First-principles data

Calculations on the (0001) Cu₃Pt surface (space group P6₃/mmc) (6.3 Å thick layer) with DFT-LDA yield a density of states within about 0.2 eV of the Fermi level of 0.413 states/eV per atom.

With DFT (PBEsol), we obtain for the (100) surface of Ti3MoN2 (space group C2/m) (4.2 Å film) a density of states within about 0.2 eV of the Fermi level of 1.005 states/eV per atom.

With r2SCAN meta-GGA, we obtain for the (110) IrNbTaTi surface (space group F4̄3m) (8.9 Å thick layer) a density of states within about 0.2 eV of the Fermi level of 0.969 states/eV per atom.

Calculations on the (001) rock-salt thorium mononitride surface (space group Fm3̄m) (7.7 Å thick layer) with HSE06 hybrid DFT yield a density of states within about 0.2 eV of the Fermi level of 0.286 states/eV per atom.

Calculations on the (001) surface of ZrCoGe (space group P4/nmm) (19.2 Å film) with DFT (PBEsol) yield a density of states within about 0.2 eV of the Fermi level of 0.845 states/eV per atom.

Calculations on the (110) surface of Ru3Ir2NiAl2 (space group P4/mmm) (7.7 Å film) with DFT (PBEsol) yield a density of states within about 0.2 eV of the Fermi level of 1.035 states/eV per atom.

With HSE03, we obtain for the (110) Cu₄IrNi surface (space group P4/mmm) (9.2 Å thick layer) a density of states within about 0.2 eV of the Fermi level of 0.710 states/eV per atom.

With r2SCAN meta-GGA, we obtain for the (100) EuGe₂Rh₂ surface (space group I4/mmm) (8.2 Å thick layer) a density of states within about 0.2 eV of the Fermi level of 0.889 states/eV per atom, a spin polarisation near the Fermi level of 56.20 % and a largest spin moment on one atom of 6.934 μB.

With DFT (PBEsol), we obtain for the (101̄0) AgW₆ surface (space group R3̄) (10.3 Å thick layer) a density of states within about 0.2 eV of the Fermi level of 0.727 states/eV per atom.

Calculations on the (100) LaRh₂Si₂ surface (space group I4/mmm) (8.2 Å thick layer) with r2SCAN meta-GGA yield a density of states within about 0.2 eV of the Fermi level of 0.424 states/eV per atom.

With r²SCAN+SOC, we obtain for the (100) surface of Rh2Pt (space group I4/mmm) (5.4 Å film) (remark: doubtful) a density of states within about 0.2 eV of the Fermi level of 1.906 states/eV per atom.

With vdW-DF2, we obtain for the (110) surface of Mg3Au4Zn (space group P4/mmm) (4.6 Å film) a density of states within about 0.2 eV of the Fermi level of 0.329 states/eV per atom.

With HSE06 hybrid DFT, we obtain for the (0001) AsTe₂ surface (space group P3̄m1) (10.9 Å thick layer) a density of states within about 0.2 eV of the Fermi level of 0.863 states/eV per atom.

With HSE06 hybrid DFT, we obtain for MoTa₄ (space group I4/mmm) a density of states within about 0.2 eV of the Fermi level of 0.936 states/eV per atom.

Calculations on HfMoSi4 (space group P4/mmm) with DFT-LDA yield a density of states within about 0.2 eV of the Fermi level of 0.282 states/eV per atom.

With WC, we obtain for the (0001) surface of palladium (Pd) (space group R3̄m) (20.4 Å thick layer) a density of states within about 0.2 eV of the Fermi level of 2.316 states/eV per atom.